DFT results

When ZnFeVO5 (C2/c) is calculated with r²SCAN+U, the K0 is 131 GPa.

When orthorhombic AgHgBr3 (Pmn21) is calculated with r²SCAN+rVV10, the K0 is 18 GPa.

We ran r2SCAN on monoclinic La5Al12 (C2/m) and found that its K0 is 62 GPa.

When ScMn2Si (C2) is calculated with r2SCAN, the K0 is 90 GPa.

When SrNiO(BO3) (Pnma) is calculated with r²SCAN+U, the K0 is 122 GPa.

We ran r2SCAN on trigonal FePdPt (P3m1) and found that its K0 is 203 GPa.

We ran r²SCAN+U on triclinic Fe4Mo2O9 (P-1) and found that its K0 is 207 GPa.

When inverse spinel CuFe2O4 (Imma) is calculated with r²SCAN+U, the K0 is 183 GPa.